First-principles data

* S replacing O near the interface of amorphous HfO2 on a single MoS2 layer, at a depth of 0.9 Å in amorphous HfO2 from interface 2, 3-fold coordinated by Hf: HISS (remark: one site in one model; a metastable level in HSE06; includes a wider rearrangement of the stack; the same calculation in HSE06 missed its lab check) defect level (+1/0) above the valence band edge of monolayer MoS2 0.99 eV
* Si, Ge–Au defect pair (Ge_{Si}–Au_{Si}), net magnetization 2 μB (q = +1), 3 μB (q = 0): HSE06 hybrid DFT (remark: the spin is unsure; such barriers missed their lab check, and real ones can be far lower) Marcus barrier height for electron trapping at the defect with charge +1 1.61 eV, E_b (Marcus), hole capture, q = 0 0.06 eV
* gaseous GeCl3(OAc), name: (acetato)trichlorogermane: binary-encounter-Bethe (BEB) theory on G0W0 levels//ωB97X-D3(BJ) (remark: not checked against measurements) total electron-impact ionization cross section at 100 eV 19.5 Å², total electron-impact ionization cross section at 200 eV 15.6 Å², total electron-impact ionization cross section at 500 eV 9.19 Å², total electron-impact ionization cross section at 1000 eV 5.57 Å²
* TS1 (SiF3-OSi(OH)3 + HF, Si–O cleavage, SiO2 cluster model, aq.), 4 further explicit waters, etchant at 1 mol/L, associative path; at this point: Si-F forms and H transfer: B3LYP-D4/C-PCM Si-O bond distance (bond to the leaving group) 1.577 Å, absolute value of the imaginary frequency 86 cm^-1, forming Si–F bond distance 2.580 Å, angle between the incoming and leaving groups at the reaction center 80 °
* diffusion of subsurface O toward the Ru(10-10) surface, 4.3 oxygen adatoms per square nanometer (3 per cell), all left on the surface but the most weakly bound, which reaches its best buried site no deeper than 2.15 Å from its best site 2.15 to 4.3 Å down: RPBE on rescaled rev-vdW-DF2 geometries (remark: not checked against measurements; not the effective barrier, as the route passes a lower minimum that would trap the atom) energy of the saddle point relative to the starting site, without zero-point energy 1.38 eV
* amorphous MgSiO3 network, reaction Si-O + HBr → Si-Br + H-O of one molecule with one Si-O bond, for one 1.64 Å Si–O bond chosen for a low-energy transition state, attacked Si bonded to 4 O, leaving O bonded to 2 Si and 1 Mg at 124° and 130° to that bond: rev-vdW-DF2 on r2SCAN+rVV10 geometries (remark: not checked against measurements; a learned potential made the glass; other bonds change too; the search is unsure in glasses with a metal) ΔE(free molecule + empty glass → pre-reaction complex) 1.22 eV
* initially bare ZrN(100), after adsorbing 19.1 H per nm², reaction 1/2 H2(g) → H(surface), 0.84 nm² cell: RPBE//r2SCAN+rVV10 (remark: not checked against measurements; a rebuilt layer, which a real surface needn't reach) average reaction energy from zero to this coverage 0.06 eV, avg. reaction energy, initial coverage 14.3 nm⁻², final coverage as stated 0.08 eV
* a-InGaO (In:Ga = 1:2), H atom (neighbours Ga at 1.51 Å (which has 3 O); nearest O at 2.10 and 2.59 Å) at an O vacancy with one H 3.4 Å away (charge +1; as H on metal; the missing O was bonded to 1 In and 3 Ga; the metals nearest to the vacant site are Ga at 1.8 Å, Ga at 2.0 Å, Ga at 2.2 Å, In at 2.7 Å and Ga at 3.3 Å): r2SCAN meta-GGA (remark: such values missed their lab check, which had only other elements; a learned potential made the glass) ²H quadrupole coupling constant C_Q 0.090 MHz, asymmetry η_Q of the quadrupole coupling tensor 0.04
* sapphire (Al2O3), Mn substitutional on Al, charge state -1, 5 unpaired electrons: r2SCAN + T-matrix (remark: not checked against measurements; the defect's scattering is probably a little low; a charged defect's resonance can depend on the cell's size; leaves out scattering by the defect's spin or reorientation) lowest resonant phonon-scattering frequency, sharp or broad, from the scattering phase shifts 5.2 THz
* clean Cu(111), surface Cu atom (bonded to 9 Cu, and to C of the adsorbate; 0.2 Å above the adsorbate-free surface's top heavy atom) beside the adsorbed product of the step Cu(acac)2 → Cu(acac)* + acac*, adsorbate coverage of 1.14 per nm²: r2SCAN on r2SCAN+rVV10 geometries (remark: the product may have lower forms) Bader atomic charge q(Cu) in the electronic ground state 0.11 e, Bader charge of Cu with the core hole (hole charge included) 0.60 e
* reaction of H3O⁺(aq) with the MoO3 model cluster MoO2(OH)-OMoO2OH that hydrolyzes the Mo–O bond, 6 additional explicit water molecules, 1 M etchant, hydrolysis: LC-ωPBE-D3(BJ)/SMD//B3LYP-D4 (remark: this method missed its lab check; includes the metal's uptake of water; the metal may hold too few waters; forms with a further bridge, which can be much lower, were left out) G(reactant complex) − G(separated reactants) at 25 °C -3.5 kJ mol⁻¹, Gibbs energy of the activated complex for molybdenum–oxygen bond rupture minus that of the isolated reactants at 25 °C 33.0 kJ mol⁻¹, relative Gibbs energy of the post-reaction complex (25 °C, separated reactants as zero) 24.6 kJ mol⁻¹
* cubic Y2O3 [Ia-3], Ni on Y's site, on the Y site with 6 O neighbours at a mean 2.28 Å, net spin 1 μB at charge 0 and 2 μB at charge -1: HISS (remark: such values missed their lab check) emission FWHM at 0 K for electron capture in charge state 0 0.68 eV
* a bilayer of SnSSe (Se-Sn-S from the bottom) on HfSe2 in AbC BaC stacking, sites lettered from the bottom, anions in capitals, strained to a common lattice: rev-vdW-DF2 with spin-orbit coupling (remark: not checked against measurements) valence band edge E_v at the zone centre relative to the vacuum above the top surface -5.914 eV, VBM weight on layer 1 from the bottom 99 %, VBM weight on layer 2 from the bottom 1 %, E_CBM at M w.r.t. the vacuum above the top surface -5.711 eV, layer 1 character of the conduction-band minimum (bottom layer = 1) 50 %, layer 2 character of the conduction-band minimum (bottom layer = 1) 50 %
* amorphous form of Ga2O3, O atom (bonded to 3 Ga at 1.83 to 1.91 Å), pristine structure from quench run 7: r2SCAN meta-GGA (remark: such values missed their lab check; a learned potential made the glass) ¹⁷O quadrupolar coupling constant C_Q 5.02 MHz, asymmetry η_Q of the quadrupole coupling tensor 0.43
* amorphous indium gallium zinc oxide with an atomic ratio of In:Ga:Zn = 3:1:1, In atom (bonded to 5 O at 2.07 to 2.29 Å), pristine structure from quench run 8: HSE06 on r2SCAN geometries (remark: such values missed their lab check, which had only other elements; a learned potential made the glass) ¹¹⁵In NMR quadrupolar coupling parameter C_Q -188 MHz
* CoSi2 [Fm-3m], cleavage through a sheet of Nb on Co sites in the (111) plane, fluorite-type structure, 2.05 Nb per nm² or 1 per 4 primitive cells of the plane, neutral cell, cut between atomic planes 1.53 Å apart, with Si outermost on both sides, with Nb in the crystal before cleaving: r2SCAN meta-GGA net Bader charge of niobium 0.73 e, nearest Nb–Si separation 2.456 Å, expansion perpendicular to the sheet 0.16 Å
* C at the coincidence interface of Cu(111) with Si-terminated 3C-SiC(111), one solute atom per 0.72 nm², matched at 13:9 surface cells, rotated by 13.9°, SiC strained by -1.4% and -1.4%: RPBE (remark: the same calculation in r2SCAN missed its lab check; an idealized interface, with no sites tried inside the SiC; the conductor would break within itself first) change in ideal work of separation per segregant atom, Rice-Wang thermodynamic model, segregant on the Cu fracture surface (negative if embrittling) 0.22 eV
* a-GaZnO (Ga:Zn = 1:5), hydroxyl's H at interstitial H (charge +1): r2SCAN meta-GGA (remark: such values missed their lab check, which had only other elements; a learned potential made the glass; some sites include a lasting rearrangement of the glass) mean magnitude of the ²H quadrupolar coupling constant C_Q over 28 sites 0.241 MHz, unsigned quadrupolar coupling C_Q of the ²H nucleus, lowest value among 28 sites 0.165 MHz, maximum magnitude of the ²H quadrupolar coupling constant C_Q over 28 sites 0.298 MHz, site-to-site variation in the absolute ²H quadrupole coupling constant C_Q (1σ, 28 sites) 0.045 MHz, ²H quadrupole coupling e²qQ/h (C_Q), average magnitude over the 5 sites with the H-bearing O bonded to 1 Ga and 2 Zn 0.238 MHz, mean magnitude of the nuclear quadrupole coupling constant C_Q of ²H over the 19 sites whose O is bonded to 3 Zn 0.245 MHz
* SiO2(101) (α-cristobalite, 4.9 single silanols/nm²), band of the O-H stretch of hydrogen-bonded OH bonded to Si (the higher in wavenumber of 2 such; one mode per cell) at the reacting site after the step Hf-O-H* + InMe3 → Hf-O-InMe2* + CH4 (earlier: HfCl4 binds at O-H and loses Cl as HCl, then H2O replaces the grafted group's Cl with OH, releasing HCl (three times)), lateral cell size 1.6 nm²: r2SCAN+rVV10 (remark: not checked against measurements; the product may have lower forms) I_IR per cell (E ⊥ surface) 180 km/mol
* tetragonal-phase (P4mm) BaTiO3 (001) capacitor with a SrO-ended SrRuO3(001) lower electrode and a SrO-ended SrMoO3(001) upper electrode, shorted, 17 cation planes thick, ending in TiO2, cubic perovskite SrRuO3 and cubic perovskite SrMoO3 strained to fit the film, abrupt single-domain model, polarized away from the top interface, planes counted from the interface that the polarization points away from: r2SCAN+rVV10 (remark: not checked against measurements) DOS at the Fermi level in cation layer 1 0.075 per eV per cation, DOS at the Fermi level in cation layer 2 0.0011 per eV per cation, DOS at the Fermi level in cation layer 3 0.0040 per eV per cation, DOS at the Fermi level in cation layer 4 4.8e-05 per eV per cation, DOS at the Fermi level in cation layer 5 0.00025 per eV per cation, DOS at the Fermi level in cation layer 6 2.9e-06 per eV per cation
* the reaction Ir(MeCp)(chd)* → Ir(cyclo[C(CH2)CHCHCHCH])(chd)* + H* on Ir(111) precovered with 5.6 CO per nm², 1.61 nm² cell, chd: 1,3-cyclohexadiene: r2SCAN+rVV10//rev-vdW-DF2 (remark: the same calculation in rev-vdW-DF2 missed its lab check on clean surfaces' barriers; any barrier to entering the layer is left out) transition-state energy relative to the gas-phase reactant -0.71 eV
* MoSi2(110) surface step MoF3(a) → MoF2(a) + F(a) (tetragonal phase, Mo/Si-terminated): rev-vdW-DF2 breaking Mo-F bond distance at the TS 3.03 Å, imaginary frequency of the transition state (magnitude, rigid slab) 54 cm^-1, Bader charge on the adsorbate in the transition state (net) -1.31 e, ΔE_ZPE‡ for the forward reaction -0.01 eV
* amorphous In-Ga-Zn oxide (In:Ga:Zn = 2:1:2), In atom (bonded to 5 O at 2.09 to 2.23 Å), defect-free, quenched sample 6: HSE06 on r2SCAN geometries (remark: such values missed their lab check, which had only other elements; a learned potential made the glass) ¹¹⁵In NMR quadrupolar coupling parameter C_Q 83 MHz
* supported Mn_5 cluster on bare NiAl(110), unreacted with the surface: r2SCAN+rVV10 (remark: this method missed its lab check; the heaped form may be barely stable, or a saddle) E(heaped or upright) − E(flat-lying) 1.02 eV
* 4H-SiC, vanadium substitutional on Si adjacent to a Cl substitutional on C, 4H polytype, charge +2, spin 1, on the quasi-cubic site of C and the quasi-cubic site of Si, about C3v symmetry, nucleus: Si with 4 C at 1.89 to 1.96 Å, 4.37 Å from the atom with the most spin: HSE06 hybrid DFT (remark: the isotropic part lacks core polarization) smallest-magnitude principal value of the ²⁹Si hyperfine tensor 2.08 MHz, intermediate-magnitude principal value of the ²⁹Si hyperfine tensor 2.08 MHz, ²⁹Si principal hyperfine coupling constant of largest magnitude 2.86 MHz
* a-GaZnO (Ga:Zn = 5:1), O atom (bonded to 3 Ga; to 3 Ga and 1 Zn without the defect; 2.87 Å from the defect) at an O vacancy holding two H (charge 0; as two H on metals; the missing O was bonded to 3 Ga; nearest metals Ga at 1.7 Å, Ga at 1.9 Å, Ga at 2.1 Å, Zn at 2.9 Å and Ga at 3.0 Å): HSE06 on r2SCAN geometries (remark: such values missed their lab check; a learned potential made the glass) ¹⁷O quadrupolar coupling constant C_Q 4.94 MHz
* Al7BN8 [Cm], interstitial Ni, an ordered alloy: HSE06 hybrid DFT (remark: a lower state may be missing; less sure for a partly filled d or f shell; a charge may not be stable; the carriers may be the host's own; the host's gap may be too narrow; this method missed its lab check) (0/-2) thermodynamic transition level above the valence band edge 4.77 eV, (0/-2) thermodynamic transition level below the conduction band edge 0.27 eV
* amorphous indium gallium zinc oxide with an atomic ratio of In:Ga:Zn = 3:2:1, O atom (bonded to 1 In and 2 Ga; to 2 In and 2 Ga without the defect; 2.45 Å from the defect) at an O vacancy holding two H (charge +2; as one H on metal and a hydroxyl; the missing O was bonded to 3 In and 1 Ga; nearest metals In at 2.1 Å, In at 2.2 Å, Ga at 2.4 Å, In at 2.4 Å and Ga at 3.7 Å): r2SCAN meta-GGA (remark: such values missed their lab check; a learned potential made the glass; the sign means little, as η is near 1) ¹⁷O quadrupolar coupling constant C_Q -3.49 MHz, asymmetry η_Q of the quadrupole coupling tensor 0.98
* Si dangling bond (backed by two Si and one Ge) with B in place of the Si near the interface of SiO2 on Si0.5Ge0.5(001) strained to Si, located in Si0.5Ge0.5, interface 2 at a distance of 0.8 Å: TASK (remark: one site in one model; the same calculation in HSE06 missed its lab check) energy of the 0/-1 transition level relative to the valence-band edge of Si0.5Ge0.5 0.29 eV
* bixbyite In2O3 [Ia-3], W on In's site next to Zn on In's site, charge +2, on the In site with 6 O at 2.13 to 2.23 Å, atom: O with 1 W at 1.83 Å and 2 In at 2.37 Å, 1.8 Å from the defect: HSE06 ΔSCF on r2SCAN geometries (remark: such values missed their lab check) O 1s binding energy shift with respect to the pristine bulk 1.63 eV
* IrF6 adsorbed on Si-terminated IrSi(011) (axes b < a < c) precovered with 19.1 Ir per nm², simulation cell of 1.57 nm² in the surface plane: rev-vdW-DF2 (remark: this method missed its lab check on clean surfaces; it may split as it lands; it binds differently on the clean surface) adsorption energy difference from the bare surface (positive if weaker) 1.94 eV
* amorphous La2Hf2O7 network, reaction Hf-O + HF → Hf-F + H-O of one molecule with one Hf-O bond, at one 2.3 Å bond picked as typical, with the attacked Hf bonded to 7 O, and the leaving O to 3 Hf and 2 La at angles of 80°, 93°, 99° and 159° to the bond: r2SCAN+rVV10 (remark: this method missed its lab check on reaction energies; a learned potential made the glass; other bonds change too; the search is unsure in glasses with a metal; the molecule falls apart with no barrier; the attacked bond doesn't fully break) overall reaction energy from the free gas molecule and guest-free glass to the product (negative if downhill) -0.22 eV